Calculated properties

| compound | symmetry | theory | lattice constant a [Å] | lattice constant b [Å] | lattice constant c [Å] |
|---|---|---|---|---|---|
| ordered Sn0.25Si0.75 | Pmn21 | r2SCAN | 4.037 | 8.098 | 5.713 |